Computed values

Formula	Symmetry	Case	Functional	Remark	Electron affinity (EA) [eV]
RuNbO4	P-421m	(100) surface, 9.6 Å film	HISS	doubtful	6.29